First-principles data

Cu2ZnSiSSe3 (Cm) (-0.8% (001) biaxial strain) was studied in PBEsol, where its calculated E_g^dir equals 0.621 eV. Ba5SrB2P2O6 (P-6m2) was studied in r2SCAN, where its average volume per atom equals 21.7 Å³ per atom.